r²SCAN+rVV10 predicts that amorphous Si47B34P19 oxide (remark: a learned potential made the glass) has a volumetric mass density of 2.161 g/cm^3, an elastic modulus of 46.0 GPa, a mean cation coordination number of 3.71, a mean bond distance of 1.534 angstrom and a formation energy of -2.68 eV atom⁻¹.
r²SCAN+rVV10 predicts that amorphous In95Mg5 oxide (remark: a learned potential made the glass) has a volumetric mass density of 6.720 g/cm^3, an elastic modulus of 102 GPa, a mean cation coordination number of 5.55, a mean bond distance of 2.157 angstrom and a formation energy of -1.81 eV atom⁻¹.
a learned potential predicts that amorphous As–Sb–Te–Se (39 at.% As, 6 at.% Sb, 22 at.% Te and 33 at.% Se) has a volumetric mass density of 4.814 g/cm^3, an atomic number density ρ0 of 31.98 atoms/nm³ and an average coordination of 2.493.
r²SCAN+rVV10 gives amorphous As35Ge9Se56 (remark: a learned potential made the glass) a volumetric mass density of 4.351 g/cm^3, an elastic modulus of 15.2 GPa, a mean coordination number ⟨r⟩ of 2.54, a mean bond distance of 2.423 angstrom and a formation energy of -0.0689 eV atom⁻¹.
r²SCAN+rVV10 gives amorphous Ge–Te–Se (48 at.% Ge, 32 at.% Te and 20 at.% Se) (remark: a learned potential made the glass) a volumetric mass density of 5.235 g/cm^3, an elastic modulus of 28.9 GPa, a mean coordination number ⟨r⟩ of 2.98, a mean bond distance of 2.638 angstrom and a formation energy of -0.00666 eV atom⁻¹.
r²SCAN+rVV10 gives amorphous Al-Mg-Hf-O-N (cation ratio Al:Mg:Hf = 78:15:7, N/(N+O) = 0.28) (remark: a learned potential made the glass) a volumetric mass density of 3.659 g/cm^3, an elastic modulus of 162 GPa, a mean cation coordination number of 4.42, a mean bond distance of 1.890 angstrom and a formation energy of -2.64 eV atom⁻¹.
a learned potential gives amorphous AlSrTiSiOx (Al:Sr:Ti:Si = 55:31:8:6) a volumetric mass density of 3.391 g/cm^3, an atomic number density ρ0 of 70.30 atoms/nm³ and a mean cation coordination number of 5.037.
r²SCAN+rVV10 gives amorphous TiLaHfOx (Ti:La:Hf = 59:36:5) (remark: a learned potential made the glass) a volumetric mass density of 5.234 g/cm^3, an elastic modulus of 106 GPa, a mean cation coordination number of 6.33, a mean bond distance of 2.200 angstrom and a formation energy of -3.57 eV atom⁻¹.
r²SCAN+rVV10 gives amorphous Zr67Hf25Ta8 oxide (remark: a learned potential made the glass) a volumetric mass density of 6.732 g/cm^3, an elastic modulus of 126 GPa, a mean cation coordination number of 6.41, a mean bond distance of 2.111 angstrom and a formation energy of -3.62 eV atom⁻¹.
r²SCAN+rVV10 predicts that amorphous YSiZrOx (Y:Si:Zr = 50:29:21) (remark: a learned potential made the glass) has a volumetric mass density of 4.563 g/cm^3, an elastic modulus of 109 GPa, a mean cation coordination number of 5.85, a mean bond distance of 2.139 angstrom and a formation energy of -3.58 eV atom⁻¹.
r²SCAN+rVV10 predicts that amorphous ZnGaGeOx (Zn:Ga:Ge = 66:17:17) (remark: a learned potential made the glass) has a volumetric mass density of 5.332 g/cm^3, an elastic modulus of 91.0 GPa, a mean cation coordination number of 4.31, a mean bond distance of 1.937 angstrom and a formation energy of -1.69 eV atom⁻¹.
r2SCAN gives amorphous Co–Si–B (78 at.% Co, 9 at.% Si and 13 at.% B) (remark: a learned potential made the glass) a volumetric mass density of 8.118 g/cm^3, a mean coordination number ⟨r⟩ of 12.2, a mean bond distance of 2.439 angstrom and a formation energy of -0.00633 eV atom⁻¹.